Calculated properties

We ran LDA on RbSc2Cl7 (Cmmm, No. 65) ((001) in-plane biaxial strain of +1.5%) and found that its cell volume per atom is 25.1 Å3/atom.

When BeHg4S5 (I-4, No. 82) is calculated with PBEsol, the min. optical phonon freq. at Γ (imag. as negative) is 30.88 cm-1.